DFT results

When Pd3Zn (space group No. 221) is calculated with DFT (r2SCAN), the calculated density is 11.00 g cm⁻³, the signed distance to the hull of all other phases (positive above) is 47 meV atom⁻¹, the cohesive energy of the solid is 3.76 eV atom⁻¹ and the Fermi-level density of states is 1.00 per eV per atom.
When Hf3Zr2TiC4N2 (space group No. 11) is calculated with DFT (PBEsol), the calculated density is 9.91 g cm⁻³, the signed distance to the hull of all other phases (positive above) is 38 meV atom⁻¹ and the Fermi-level density of states is 0.23 per eV per atom.
When CuAl2PN4 (space group No. 82) is calculated with r2SCAN+rVV10, the calculated density is 4.30 g cm⁻³, the signed distance to the hull of all other phases (positive above) is 62 meV atom⁻¹ and the cohesive energy of the solid is 5.29 eV atom⁻¹.
We ran DFT (r2SCAN) on CsBa2AgHg2Te2Se2F2 (space group No. 8) and found that its calculated density is 6.39 g cm⁻³, its signed distance to the hull of all other phases (positive above) is 26 meV atom⁻¹ and its cohesive energy of the solid is 3.38 eV atom⁻¹.
When Li5PbGa3F18 (space group P321) is calculated with r2SCAN+rVV10, the calculated density is 4.47 g cm⁻³, the signed distance to the hull of all other phases (positive above) is 72 meV atom⁻¹ and the cohesive energy of the solid is 4.19 eV atom⁻¹.
When Pd13Tl3 (space group No. 38) is calculated with DFT (r2SCAN), the calculated density is 12.80 g cm⁻³, the signed distance to the hull of all other phases (positive above) is 37 meV atom⁻¹, the cohesive energy of the solid is 3.87 eV atom⁻¹ and the Fermi-level density of states is 0.63 per eV per atom.
We ran DFT (r2SCAN) on La9O9(O3)(O2)4 (space group No. 8) and found that its calculated density is 5.80 g cm⁻³, its signed distance to the hull of all other phases (positive above) is 47 meV atom⁻¹ and its cohesive energy of the solid is 6.06 eV atom⁻¹.
When Tl2Ti2O7 (space group No. 227) is calculated with r2SCAN+rVV10, the calculated density is 7.93 g cm⁻³, the signed distance to the hull of all other phases (positive above) is 79 meV atom⁻¹ and the cohesive energy of the solid is 5.30 eV atom⁻¹.
We ran DFT (r2SCAN) on LaRh2B2 (space group No. 70) and found that its calculated density is 8.05 g cm⁻³, its signed distance to the hull of all other phases (positive above) is -9 meV atom⁻¹, its cohesive energy of the solid is 6.18 eV atom⁻¹ and its Fermi-level density of states is 0.38 per eV per atom.
When Ni2IrGa3 (space group No. 164) is calculated with DFT (r2SCAN), the calculated density is 11.30 g cm⁻³, the signed distance to the hull of all other phases (positive above) is 82 meV atom⁻¹, the cohesive energy of the solid is 4.51 eV atom⁻¹ and the Fermi-level density of states is 0.63 per eV per atom.
When Pd8BiS (space group No. 139) is calculated with r2SCAN+rVV10, the calculated density is 11.15 g cm⁻³, the signed distance to the hull of all other phases (positive above) is 78 meV atom⁻¹, the cohesive energy of the solid is 4.27 eV atom⁻¹ and the Fermi-level density of states is 0.65 per eV per atom.
We ran DFT (r2SCAN) on CrRe2N2 (space group Pbcm) and found that its calculated density is 14.31 g cm⁻³, its signed distance to the hull of all other phases (positive above) is 124 meV atom⁻¹, its cohesive energy of the solid is 5.91 eV atom⁻¹ and its Fermi-level density of states is 0.29 per eV per atom.
We ran DFT (r2SCAN) on Ni2Pd4Zn5Sb2 (space group No. 166) and found that its calculated density is 8.76 g cm⁻³, its signed distance to the hull of all other phases (positive above) is 68 meV atom⁻¹, its cohesive energy of the solid is 3.33 eV atom⁻¹ and its Fermi-level density of states is 0.31 per eV per atom.
We ran DFT (r2SCAN) on Cs2PbZnO4 (space group No. 29) (without spin polarization) and found that its calculated density is 6.15 g cm⁻³ and its cohesive energy of the solid is 3.50 eV atom⁻¹.
We ran DFT (r2SCAN) on Ni3In4 (space group No. 12) and found that its calculated density is 8.43 g cm⁻³, its signed distance to the hull of all other phases (positive above) is 89 meV atom⁻¹, its cohesive energy of the solid is 3.50 eV atom⁻¹ and its Fermi-level density of states is 0.48 per eV per atom.
When MnSi2 (space group No. 70) is calculated with DFT (r2SCAN), the calculated density is 5.28 g cm⁻³, the signed distance to the hull of all other phases (positive above) is 127 meV atom⁻¹ and the Fermi-level density of states is 0.14 per eV per atom. Experimentally, MnSi2 (tetragonal) has a density of 5.24 g/cm³.
When Mg3Te4 (space group No. 166) is calculated with r2SCAN+rVV10, the calculated density is 5.10 g cm⁻³, the cohesive energy of the solid is 2.88 eV atom⁻¹ and the Fermi-level density of states is 0.695 per eV per atom.
We ran DFT (r2SCAN) on Sc2Hf8Sn2N9 (space group No. 123) and found that its calculated density is 10.85 g cm⁻³, its signed distance to the hull of all other phases (positive above) is 50 meV atom⁻¹, its cohesive energy of the solid is 6.88 eV atom⁻¹ and its Fermi-level density of states is 0.24 per eV per atom.
When LaOsO3 (space group No. 62) is calculated with DFT (r2SCAN), the calculated density is 9.91 g cm⁻³, the signed distance to the hull of all other phases (positive above) is 270 meV atom⁻¹, the cohesive energy of the solid is 6.30 eV atom⁻¹ and the Fermi-level density of states is 0.33 per eV per atom.
We ran DFT (r2SCAN) on Sr2La4Ni7Ru5 (space group No. 12) and found that its calculated density is 8.70 g cm⁻³, its signed distance to the hull of all other phases (positive above) is 82 meV atom⁻¹, its cohesive energy of the solid is 4.74 eV atom⁻¹ and its Fermi-level density of states is 0.64 per eV per atom.
When Rb2SrTa2O7 (space group I4/mmm) is calculated with DFT (r2SCAN), the calculated density is 6.74 g cm⁻³, the signed distance to the hull of all other phases (positive above) is -51 meV atom⁻¹ and the cohesive energy of the solid is 6.24 eV atom⁻¹.
We ran DFT (r2SCAN) on P2O5 (space group No. 92) and found that its calculated density is 3.37 g cm⁻³, its signed distance to the hull of all other phases (positive above) is 28 meV atom⁻¹ and its cohesive energy of the solid is 5.09 eV atom⁻¹. In the lab, P2O5 (amorphous) shows a density of 2390 kg/m³ (293 K). In the lab, P4O10 (phase not stated) shows a cohesive energy of 6734.3 kJ/mol (enthalpy of atomisation at 298 K).
When Cu3Be3AlSiTe8 (space group No. 81) is calculated with r2SCAN+rVV10, the calculated density is 5.44 g cm⁻³, the signed distance to the hull of all other phases (positive above) is 17 meV atom⁻¹ and the cohesive energy of the solid is 3.59 eV atom⁻¹.
We ran DFT (r2SCAN) on BaZnH4 (space group No. 62) and found that its calculated density is 4.11 g cm⁻³, its signed distance to the hull of all other phases (positive above) is -100 meV atom⁻¹ and its cohesive energy of the solid is 2.59 eV atom⁻¹.